Simulation summary

DFT-r2SCAN predicts that Ni7RhAl8 [I4/mmm] (pair in the close arrangement) has a density of states within about 0.4 eV of the Fermi level of 0.437 states/eV per atom.

MEAM (force field) gives the (110) surface of MnFe2CoNi2 [P4/mmm] (t_film = 5.2 Å) a surface energy of 2.02 J/m2.